HSE gives an O atom taking the place of an N dangling-bond atom backed by two Si and one Ga, near the interface of Si3N4 deposited on polar-face GaN (1.4 Å into amorphous Si3N4 from interface 1 (Ga face, (0001), of GaN)) (remark: one site in one model; a metastable level; the glass itself may hold the carrier; the defect moves or rebonds away from this site; the carrier is trapped on other atoms nearby; this method missed its lab check) a Fermi level position above the GaN VBM where the stable charge state changes between +1 and 0 of 0.85 eV.
r2SCAN ΔSCF on r2SCAN+rVV10 geometries predicts that a surface As atom (bonded to H and 3 In; 0.3 Å below the adsorbate-free surface's top heavy atom) beside the adsorbed product of the step N2H4 → NHNH2* + H* (N2H4 dissociates at a bond to H) on pristine InAs(110) (surface coverage 0.64 nm⁻²) (remark: its lab check passed, but had no case like this; its calibration, in a metal, may not carry over; the product may have lower forms) has an As 3d5/2 binding energy (referenced to the vacuum level of the adsorbate-free surface, calibrated to one measured line) of 46.00 eV.
LAK with a full core hole on r2SCAN geometries gives an O atom (of a hydroxyl; neighbours Ga at 1.86 Å (which has 4 O), Zn at 1.97 Å (4 O); H at 0.986 Å; 0.99 Å from the defect) at interstitial H (charge +1; as a hydroxyl; nearest metals Ga at 2.4 Å, Zn at 2.4 Å, Ga at 2.7 Å, Ga at 2.7 Å and Zn at 2.9 Å) in amorphous Ga-Zn oxide (Ga:Zn = 1:1) (1 eV broadening, energy scale calibrated to ZnO's measured peak) (remark: such values missed their lab check; a learned potential made the glass; includes a lasting rearrangement of the glass) an oxygen K-edge XAS onset (0.25 Mb cross-section threshold) of 534.02 eV, a center of mass of the O K-edge XAS spectrum between 528 and 548 eV of 539.65 eV, an O K-edge XAS peak position (1st of 2 peaks) of 538.0 eV and an O K-edge absorption peak energy (2nd of 2 peaks) of 544.1 eV.
transition-state theory on PBE0-D3(BJ) on r2SCAN+rVV10 geometries gives one HCl molecule in amorphous TiSi2O6 network (remark: not checked against measurements; a learned potential made the glass; for the intact gas, which may also react with the glass; uncertain by an order of magnitude or more; a real film may be far more permeable; in some cells counted from a lower form of the glass) a log10 P (P in mol m⁻¹ s⁻¹ Pa⁻¹, dilute gas, 200 °C, median of 5 cells) of -31.7, a log10 P (P in mol m⁻¹ s⁻¹ Pa⁻¹, dilute gas, 400 °C, median of 5 cells) of -26.8 and a log10 P (P in mol m⁻¹ s⁻¹ Pa⁻¹, dilute gas, 900 °C, median of 5 cells) of -21.8.
PBEsol ΔSCF on r2SCAN+rVV10 geometries predicts that a C atom (in C6H17HfN2O; bonded to 3 H and N; one of 2 alike) of the adsorbed product of the step O-Hf(NEtMe)3* + H2O → O-Hf(NEtMe)2(OH)* + HNEtMe (earlier: Hf(NEtMe)4 binds at O-H and loses NEtMe as HNEtMe) on hydroxylated α-Al2O3(0001) surface with 15.3 bridging OH groups per nm² (surface coverage 0.73 nm⁻²) (remark: not checked against measurements; the product may have lower forms) has a C 1s core-level shift (CLS) vs. C bonded to 3 H and N in gas-phase TEMAH, averaged over 4 such atoms of -1.31 eV.
DD-PBE0 on HSE06 geometries predicts that Co on the Zr site (Co(Zr)) in monoclinic zirconium dioxide [P21/c] (charge -1, spin 2, about C1 symmetry, nucleus: Co with 5 O at 1.89 to 2.30 Å, part of the defect and with the most spin) (remark: transition-metal guests' couplings missed their lab check; the orbital term is left out, and may be large) has an isotropic HFC a_iso for cobalt-59 of -158 MHz and an anisotropic ⁵⁹Co hyperfine parameter b (A∥ = a + 2b) of 45.0 MHz.
harmonic transition-state theory on RPBE//rev-vdW-DF2 predicts that the reaction Hf(Cp)* → Hf* + (Cp)* on Si-terminated HfSi(210) (axes b < c < a) (remark: a much lower path may exist) has a lg(k_fwd/s⁻¹) at 200 °C of -9.9, a lg(k_fwd/s⁻¹) at 300 °C of -5.8, a lg(k_fwd/s⁻¹) at 400 °C of -3.0 and a log10 of the backward rate constant in site⁻¹ s⁻¹ at 300 °C and unit coverages of 9.1.
r2SCAN+rVV10 predicts that the reaction SiH3(NiPr2) → SiH3* + NiPr2* (dissociative adsorption) on bare Si(100), with buckled dimers (p(2×2)) (1.18 nm² cell) (remark: this method missed its lab check on barriers; the path was followed in a higher electronic state) has a barrier height ΔE‡ referenced to the adsorbed reactant state of 0.27 eV, a barrier height measured from the separated reactants of -1.01 eV, an Ea,rev of 1.33 eV and an overall energy barrier (largest rise from any state to a subsequent one) of 0.27 eV.
GGA-PBEsol gives an ordered alloy with Sc on 1 of 4 Ga sites in GaN [P63mc] (wurtzite structure, neutral Ga3ScN4 cell of symmetry P3m1, Sc fills whole (0001) planes, in shear on (10-10) along [-12-10], other stresses relaxed) (remark: a metastable form, as the cell has a lower one with no load) a true (Cauchy) shear stress when sheared by 1.4% of 1.26 GPa, a true (Cauchy) shear stress when sheared by 3.5% of 3.12 GPa, a true (Cauchy) shear stress when sheared by 7% of 6.02 GPa, a true (Cauchy) shear stress when sheared by 10.5% of 8.55 GPa, a true (Cauchy) shear stress when sheared by 14% of 10.6 GPa and a true (Cauchy) shear stress when sheared by 17.5% of 12.0 GPa.
r²SCAN gives InGaZnO4:B (R3m, 11.1% substitution on the Zn site, [B] = 1.4×10²¹ cm⁻³) (host crystal with unmixed Ga and Zn layers at its undoped r2SCAN lattice constants, regularly spaced neutral dopants on sites with mirror symmetry only, without spin-orbit effects) (remark: not checked against measurements; another form is close in energy, and other methods may prefer it) a Fermi level relative to the conduction band minimum of the undoped host at the same electron concentration with a jellium background of 1.344 eV.
PBEsol + spin-orbit coupling + Landauer transport predicts that the silicon-containing [1-10] symmetric tilt boundary Σ11(113) in bcc tungsten (occupying W lattice sites, 3.0 solutes per nm²) (remark: the same calculation in r2SCAN missed its lab check on pure metals' clean boundaries; the functionals differ widely on the added resistance; may not be converged) has an additional specific resistance due to the solute of 0.25 fΩ m², a RA product of 1.78 fΩ m², a mean electron reflection probability of 58.7 % and a Landauer conductance per unit area of 0.3305 ×10¹⁵ S/m².
transition-state theory on PBEsol with r2SCAN+rVV10's prefactor predicts that a single magnesium adatom at the B-type step edge, with its triangular microfacet, on zinc (0001) (remark: the same calculation in r2SCAN+rVV10 missed its lab check on barriers; only a scale, as the barrier is under 3 kT) has a Γ_hop per path for step descent at 25 °C of 1.5e+11 s⁻¹, a Γ_hop per path for step descent at 100 °C of 2.5e+11 s⁻¹, a Γ_hop per path for step descent at 250 °C of 4.5e+11 s⁻¹ and a Γ_hop per path for step descent at 400 °C of 6.4e+11 s⁻¹.
PBEsol on HSE06 geometries predicts that the Ti-Si pair (Ti(Al)–Si(Al)) in wurtzite aluminum nitride [P63mc] (charge +1, spin 1/2, about C1 symmetry, nucleus: Ti with 4 N at 1.95 to 2.06 Å, part of the defect and with the most spin) (remark: transition-metal guests' couplings missed their lab check; the orbital term is left out, and may be large) has an A_dip(⁴⁷Ti) (A∥ = A_iso + 2A_dip) of 13.5 MHz.
r2SCAN+rVV10//rev-vdW-DF2 gives SiHCl3* → SiCl3* + H* on Co/Si-terminated CoSi(100) with 1.3 iPr-amd per nm² (1.56 nm² cell, iPr-amd: N,N'-diisopropylacetamidinate) (remark: the same calculation in rev-vdW-DF2 missed its lab check on clean surfaces' barriers; the slab's lower magnetic state isn't used) a forward activation barrier from the adsorbed reactant of 0.48 eV.
DD-PBE0 on HSE06 geometries gives Ge on Ga's site next to N on O's site in beta-Ga2O3 [C2/m] (charge +1, spin 1/2, on the Ga site with 4 O at a mean 1.84 Å and the O site with 3 Ga at a mean 1.87 Å, about C1 symmetry) a combined contribution of all gallium atoms to the net spin magnetisation of -0.01 electrons, a combined contribution of all germanium atoms to the net spin magnetisation of 0.00 electrons, a combined contribution of all nitrogen atoms to the net spin magnetisation of 0.87 electrons and a combined contribution of all oxygen atoms to the net spin magnetisation of 0.14 electrons.
r²SCAN gives wurtzite-type AlN with indium substituted on 8.33% and yttrium on 8.33% of the cation sites (fully relaxed, one Al40In4Y4N48 SQS, uniform switching through the layered hexagonal (P6_3/mmc) structure) (remark: not checked against measurements) a polarization switching barrier of 272.8 meV per formula unit, an energy difference between the reversed and initial states at fixed dopant positions of 4.6 meV per formula unit and a half the switched polarization along c of 125.2 μC/cm².
transition-state theory with Eckart tunneling on PW6B95-D3(BJ)//ωB97X-D3(BJ) gives the gas-phase reaction of the precursor Rh(hfac)(CO)2 with the co-reactant HI, giving RhH(hfac)I(CO)2 by oxidative addition (hfac: hexafluoroacetylacetonate) (remark: the same calculation in ωB97M-V missed its lab check on rates; may be far slower at low pressure) a log10 of the high-pressure-limit rate constant (cm³ molecule⁻¹ s⁻¹) at 100 °C of -20.0, a log10 of the high-pressure-limit rate constant (cm³ molecule⁻¹ s⁻¹) at 200 °C of -18.7, a log10 of the high-pressure-limit rate constant (cm³ molecule⁻¹ s⁻¹) at 300 °C of -17.9 and a log10 of the high-pressure-limit rate constant (cm³ molecule⁻¹ s⁻¹) at 400 °C of -17.2.
BEEF-vdW on rev-vdW-DF2 geometries gives an ordered monolayer of the aminosilane C12H29NSi (O-H* + R-SiMe2(NMe2) → O-SiMe2R* + HNMe2, R = octyl) on 4H-SiC (0001) bearing a single OH on each uppermost Si atom (remark: not checked against measurements; on the hexagonally stacked one of this polytype's two terraces; a small difference, which magnifies errors) an energy change per molecule added on taking the packing density from 2.04 to 2.44 per nm² (negative if energy is released) of 1.5 eV and an energy change per molecule added on taking the packing density from 2.44 to 3.05 per nm² (negative if energy is released) of -0.8 eV.
optB88-vdW//rev-vdW-DF2 gives H2O2 adsorbed on Ir(111) precovered with 1.9 (MeCp) per nm² (1.61 nm² cell) (remark: the same calculation in rev-vdW-DF2 missed its lab check on clean surfaces; the clean surface's cell may differ in width) an adsorption energy penalty vs. the clean surface (positive = weaker binding) of -0.06 eV.
ωB97M-V//ωB97X-D3(BJ) gives the gas-phase dissociation Ti(SiMe3)(OMe)3⁺ (rearranged) → Ti(SiMe3)(OMe)2 + OCH3⁺ (rearranged) (remark: not checked against measurements) a dissociation energy D_0 of 6.28 eV.
LC-ωPBE gives Si• with Ge, O and Si back bonds near the interface of HfO2/SiO2 on Si0.5Ge0.5(001) coherently strained to Si (0.4 Å into the Si0.5Ge0.5 from interface 4, the lower (001) face of Si0.5Ge0.5 against SiO2, total charge 0, reaction: Si• + HF → Si-F + H) (remark: one path at one site in one model; not checked against measurements) an asymptotic reaction energy (separated reactants to separated products) of -0.46 eV.
HSE06 on r2SCAN geometries gives an interstitial Ir in porous organosilicate glass (SiCOH) (methyl:Si ratio 2:3) (q = +1 e, averaged over the simulation cells) (remark: not checked against measurements; the glass is a bond-switching model; a lower path may be missing; a saddle is unconfirmed) a ΔE‡ for 10 Å migration from the lowest-energy site of 3.73 eV.
r2SCAN+rVV10 gives 2H-phase MoTe2 (P63/mmc) with 6.25% substitution of F for Te (dopant density 1.6×10²¹ cm⁻³) (bulk van der Waals crystal, ordered neutral dopants, lattice fixed at undoped-host r2SCAN+rVV10 values, 3m site) (remark: not checked against measurements; another form is close in energy, and other methods may prefer it) an in-plane lattice strain (⊥ c) on relaxing the cell of -1.314 %, a doping-induced linear strain coefficient β (ε = βN) of -4.85 Å^3 and a calculated energy gap change attributable purely to doping-induced lattice strain of 0.048 eV.
RPBE on r2SCAN geometries gives Li migration by the vacancy mechanism in TiC [Fm-3m] (on Ti's site, paired with a vacancy of Ti) (remark: not checked against measurements) a solute–vacancy binding energy (positive = attractive) of 1.45 eV.
r²SCAN gives an O atom (neighbours Ga at 1.80 Å (which has 5 O), In at 2.03 Å (6 O), In at 2.11 Å (6 O); 3.92 Å from the defect) at an O vacancy (charge 0; the missing O was bonded to 1 In, 1 Ga and 2 Zn; nearest metals Ga at 1.3 Å, Zn at 1.8 Å, Zn at 1.9 Å, In at 2.4 Å and In at 3.3 Å) in amorphous 2:3:1 indium-gallium-zinc oxide (remark: such values missed their lab check; a learned potential made the glass; the sign means little, as η is near 1) a ¹⁷O quadrupole coupling constant (C_Q) of 3.76 MHz and an electric-field-gradient (EFG) asymmetry η of 0.82.
HSE06 ΔSCF on r2SCAN geometries gives Ga on Ge's site next to Si on Ge's site in diamond-cubic Ge [Fd-3m] (at the measured lattice, charge -1, atom: Ga with 1 Si at 2.38 Å and 3 Ge at 2.43 Å, part of the defect) (remark: such values missed their lab check, which had only other elements; one k-point can split like atoms by about 0.3 eV) a ΔEB(Ga 2p) relative to Ga_Ge (q = -1) of -0.02 eV.
r2SCAN+rVV10//rev-vdW-DF2 gives the splitting of H2* into 2 H* on Al-terminated Al3Ta(110) with I precoverage of 2.9 per nm² (simulation cell of 1.4 nm² in the surface plane) (remark: the same calculation in rev-vdW-DF2 missed its lab check on clean surfaces' barriers; the saddle is mainly another motion than the bond's breaking; it binds differently on the clean surface) a change in transition-state energy from the clean surface, with both energies relative to the gas of -0.27 eV.
r2SCAN-D4/SMD//B3LYP-D4 gives the aqueous cleavage of the Zn-O bond of Zn(OH)(H2O)2-OZn(OH)(H2O)2 (a cluster model of an oxide of In, Ga, Zn or Sn, such as IGZO or ITO) by water (helped by NH3) (3 further explicit waters, etchant at 1 mol/L, hydrolysis) (remark: this method missed its lab check; the change with temperature is unreliable; the metal has fewer neighbors than in many solids, so may react far more easily than its film; the metal may hold too few waters; ωB97M-V's barriers on metals are below measured ones; forms with a further bridge, which can be much lower, were left out) a log10 of the per-bond transition state theory rate in s⁻¹ at 80 °C in 1 M etchant of 4.7.
DD-PBE0 on HSE06 geometries gives Sr on the Hf site (Sr(Hf)) in HfZrO4 (HZO) [Pc] (polar orthorhombic phase, Hf and Zr in alternate (001) planes, charge -1, spin 1/2, about C1 symmetry, nucleus: O with 1 Hf at 2.08 Å, 1 O at 2.08 Å, 1 Zr at 2.10 Å and 1 Sr at 2.34 Å, with the most spin) (remark: this charge is never the stable one) a ¹⁷O A_iso of -50.4 MHz, an anisotropic part b of the ¹⁷O hyperfine interaction (A∥ = a_iso + 2b) of -94.7 MHz, a nuclear quadrupole coupling constant of ¹⁷O of -9.76 MHz and a local spin population from Voronoi analysis of 0.586 electrons.
r2SCAN+rVV10 predicts that an N atom (in Cl5H5HfN3Si2; bonded to 2 H and Hf; accepting an H bond from N) of the adsorbed product of the step Hf-N-H* + Si2Cl6 → Hf-N-Si(SiCl3)Cl2* + HCl (earlier: HfCl4 binds at N-H and loses Cl as HCl, then NH3 replaces the grafted group's Cl with NH2, releasing HCl (three times); SiCl3 = trichlorosilyl) on β-Si3N4 (0001) with surface densities of 6.0 nm⁻² for NH2 and 6.0 nm⁻² for NH (surface coverage 0.67 nm⁻²) (remark: the product may have lower forms) has a bonded N–H distance of 1.02 Å, a bonded N–Hf distance of 2.12 Å, a d(H···A) of the H-bond accepted from N of 2.16 Å and a vertical distance above the highest heavy atom of the adsorbate-free surface of 1.2 Å.
r2SCAN-D4//ωB97X-D3(BJ) gives the product complex (PC) for the ligand exchange Ga(CH3)F2(g) + Al(CH3)3(g) → Ga(CH3)2F(g) + Al(CH3)2F(g) (calculated as a singlet) (remark: not checked against measurements) a ΔH(298 K) relative to separated reactants of -284.0 kJ mol⁻¹.
r²SCAN gives a Ga atom (with a share of the trapped electrons; neighbours O at 1.85, 1.85 and 2.03 Å; nearest metal Ga at 2.49 Å; 1.55 Å from the defect) at an O vacancy holding one H (charge -1; as H on metal; the missing O was bonded to 2 Ga and 1 Zn; nearest metals Ga at 1.5 Å, Ga at 1.5 Å, Zn at 2.0 Å, Zn at 3.8 Å and In at 3.8 Å) in amorphous InGaZnO4 (remark: not checked against measurements; a learned potential made the glass; metals trap two of the electrons, and in HSE06 such forms are almost never as stable as charge +1; without the cell's charged background, about 0.2 eV higher per unit of positive charge; with the core hole its sign may differ) an initial-state Ga 1s binding energy relative to the average for gallium in the defect-free film of -0.12 eV and an initial-state Ga 1s core-level binding energy shift relative to the same atom in the defect-free structure of -0.04 eV.